{"compound": "Rb3AuSn4", "space_group": "Pmmn", "method": "DFT (r2SCAN)", "E above hull [meV atom⁻¹]": 0.0, "crystal binding energy relative to isolated atoms [eV per atom]": 2.73, "density [g/cm3]": 4.85, "formation energy per atom including spin-orbit coupling [eV per atom]": -0.391}